Computed values

When LaHgSbS (R-3m) (-1.2% (0001) biaxial strain) is calculated with PET-OMat-S+D3(BJ) (machine-learned potential), the atomic volume is 28 Å³/atom.
When RuNiCu (Imm2) (under 2.5 GPa) is calculated with DFT-LDA, the atomic volume is 11 Å³/atom.
When Ti4InSiC2 (P-6m2) is calculated with GGA-PBEsol, the atomic volume is 14 Å³/atom.
We ran r²SCAN on Ge5Si7C4 (Pm) (under 20 GPa) and found that its atomic volume is 14 Å³/atom.